Cs2PbGeBr6 (No. 99) | r2SCAN+rVV10 | ρ_calc: 4.55 g/cc | E_hull (compound itself excluded from the hull): 25 meV per atom | cohesive energy of the solid: 3.10 eV per atom
CoF2 (No. 225) | r2SCAN+U | ρ_calc: 5.21 g/cc | E_hull (compound itself excluded from the hull): 36 meV per atom [observed: CoF2 (P42/mnm): density = 4.46 g/cm³ (298 K)]